Simulation summary

crystal & system & method & remark & base-10 logarithm of the per-site net rate in s⁻¹ at 150 °C, assuming no competing reactions & base-10 logarithm of the per-site net rate in s⁻¹ at 250 °C, assuming no competing reactions & base-10 logarithm of the per-site net rate in s⁻¹ at 350 °C, assuming no competing reactions \\
\hline
amorphous HfO2 with 6.7 OH/nm² & reaction Hf(NO3)4 → Hf(NO3)3* + NO3* at a full inhibitor layer of (dimethylamino)trimethylsilane (bound by SiMe3(NMe2) + H* → SiC3H9* + C2H7N; 2.5 per nm²), cell footprint 1.19 nm², gas pressure set to 10 Pa & transition-state theory on rev-vdW-DF2//r2SCAN+rVV10 & not checked against measurements; from a constrained structure, not a true saddle; one patch of a glass that a learned potential made; the product can fall back, so it assumes a further step that takes 1 s; the top may be a constrained point on the way into the layer; the top of the way in, as none of the reaction's own was located; with estimated vibrations & -12.4 & -13.1 & -13.5 \\